DFT-PBEsol predicts that SnPtO4 (space group I4_1md) has a mh* (harmonic average over directions) of 2.018 mₑ.
mBEEF predicts that RbScC2S5O (space group P1) has a mh* (harmonic average over directions) of 1.503 mₑ.
LAK predicts that MgCd2SSe2 (space group Immm) has a mh* (harmonic average over directions) of 0.539 mₑ.
DFT-PBEsol predicts that K2SF4Cl2 (space group I4/m) has a mh* (harmonic average over directions) of 1.432 mₑ.
MGGAC predicts that Ag2PbGeS2Se2 (space group C2) has a mh* (harmonic average over directions) of 0.612 mₑ.
HSE06+D3(BJ) gives In3GaSe4I4 (space group P1) a mh* (harmonic average over directions) of 0.510 mₑ, a shear modulus (VRH average) of 9.60 GPa, an E_Hill of 24.73 GPa, a highest Gamma-point phonon wavenumber of the calculated cell of 260.2 cm-1, an alloy formation enthalpy from the C2/m parent compounds GaSeI and InSeI of 3.329 meV per atom and a Poisson's ratio (Voigt–Reuss–Hill average) of 0.288.
MGGAC gives BaMgTe2 (space group R3m) a mh* (harmonic average over directions) of 0.391 mₑ.
DFT (r2SCAN) predicts that GdSbO4 (space group P2/c) (remark: doubtful) has a mh* (harmonic average over directions) of 1.937 mₑ.
r2SCAN+D3(BJ) gives Sr2SnI6 (space group C2/m) a mh* (harmonic average over directions) of 1.063 mₑ.
DFT-PBEsol gives NaPbIrH6 (space group F-43m) (remark: doubtful) a mh* (harmonic average over directions) of 2.223 mₑ.
DFT (r2SCAN) gives CaAl2Te4 (space group I422) a mh* (harmonic average over directions) of 0.510 mₑ.
DFT (LDA) predicts that BeCuAgSiS4 (space group I-4) has a mh* (harmonic average over directions) of 0.474 mₑ and an alloy formation enthalpy from the I-42m parent compounds BeCu2SiS4 and BeAg2SiS4 of 16.88 meV per atom.
rMS-RPBEl gives Sc5AlN6 (space group P2/m) a mh* (harmonic average over directions) of 0.371 mₑ.
DFT-PBEsol predicts that ScGaWO6 (space group P-31c) has a mh* (harmonic average over directions) of 1.066 mₑ, a shear modulus (VRH average) of 87.99 GPa, an E_Hill of 228.7 GPa, a C11 of 355.3 GPa and a C12 of 161.4 GPa.
AM05 predicts that CsRbNa2S2 (space group P4mm) has a mh* (harmonic average over directions) of 1.327 mₑ.
DFT (r2SCAN) gives SbGa3Se4S2 (space group Cm) a mh* (harmonic average over directions) of 0.917 mₑ and a highest Gamma-point phonon wavenumber of the calculated cell of 341.3 cm-1.
AM05 predicts that HfPbGe2O8 (space group P2/m) has a mh* (harmonic average over directions) of 1.562 mₑ.
DFT-PBEsol predicts that Al5P2AsN2 (space group I-4m2) has a mh* (harmonic average over directions) of 0.447 mₑ, a shear modulus (VRH average) of 58.98 GPa, an E_Hill of 151.0 GPa, a C11 of 205.8 GPa and a C12 of 71.97 GPa.
MS1 gives Mg2CdZn3O6 (space group P3m1) a mh* (harmonic average over directions) of 1.161 mₑ.
MS-B86bl gives LiKHgTe (space group F-43m) a mh* (harmonic average over directions) of 0.455 mₑ.
DFT (r2SCAN) gives InGa2P2As (space group I-4m2) a mh* (harmonic average over directions) of 0.174 mₑ.
DFT (r2SCAN) gives KRbRuO2Cl4 (space group I-4m2) (remark: doubtful) a mh* (harmonic average over directions) of 2.899 mₑ.
DFT-PBEsol predicts that AuGaSe2O8 (space group C2/m) (remark: doubtful) has a mh* (harmonic average over directions) of 4.074 mₑ.
mTASK gives SrCu2SiS4 (space group I-42m) (remark: doubtful) a mh* (harmonic average over directions) of 0.817 mₑ.
DFT (LDA) gives BeZn2HgTe4 (space group P-42m) a mh* (harmonic average over directions) of 0.166 mₑ.
DFT (r2SCAN) predicts that Ca2MgTeO6 (space group C2/m) (remark: doubtful) has a mh* (harmonic average over directions) of 1.799 mₑ.
optB86b-vdW gives Ca2SnS3 (space group Immm) (remark: doubtful: the cell's symmetry or starting geometry may have kept it from a lower structure) a mh* (harmonic average over directions) of 0.309 mₑ.
mTASK gives Na2PH (space group I4mm) a mh* (harmonic average over directions) of 1.131 mₑ.
mTASK gives BaCaAuAs (space group F-43m) a mh* (harmonic average over directions) of 0.264 mₑ.
DFT (r2SCAN) predicts that Cs2TeS2 (space group Cmc2_1) has a mh* (harmonic average over directions) of 4.944 mₑ and a highest Gamma-point phonon wavenumber of the calculated cell of 345.7 cm-1.
vdW-DF2 gives Ca3Nb2O8 (space group R-3m) (remark: doubtful) a mh* (harmonic average over directions) of 2.813 mₑ.
mBJ gives SrMg3S4 (space group Cmmm) a mh* (harmonic average over directions) of 0.694 mₑ.